Computed values

m-zirconia, molybdenum substitutional on zirconium, charge +1, spin 1/2, about C1 symmetry, nucleus: Zr with 7 O at 2.03 to 2.28 Å, 3.32 Å from the atom with the most spin by DD-PBE0 on HSE06 geometries (remark: hardly checked against measurements for such a metal; the isotropic part is numerically unsure by about 3 MHz; the isotropic part lacks core polarization) => isotropic ⁹¹Zr hyperfine coupling a -5.35 MHz